{"compound": "Sr8Ni4O15", "space_group": "Pmmm", "method": "r2SCAN+U", "calculated band gap [eV]": 0.00}